elementary step SiC* -> C* + Si* on the Ru(10-15) surface by optB88-vdW//rev-vdW-DF2 (remark: the same calculation in rev-vdW-DF2 missed its lab check) -> activation barrier from the adsorbed reactant 0.13 eV
scission of a ring bond in cyclo[CCCHCHCH]*, yielding CHCHCHCC*, on Mo(111) by r2SCAN+rVV10//rev-vdW-DF2 (remark: the same calculation in rev-vdW-DF2 missed its lab check) -> activation barrier from the adsorbed reactant 0.90 eV
reaction Rh(acac)3* → Rh(CH3C(O)CHC(CH2)O)(acac)2* + H* on Rh(111) precovered with 15.9 Si per nm², 1.57 nm² cell, acac: acetylacetonate by optB88-vdW//rev-vdW-DF2 (remark: the same calculation in rev-vdW-DF2 missed its lab check on clean surfaces' barriers) -> activation barrier from the adsorbed reactant 1.62 eV, reverse activation barrier from the separately adsorbed products 3.04 eV, energy of the transition state relative to the gas-phase reactant 0.77 eV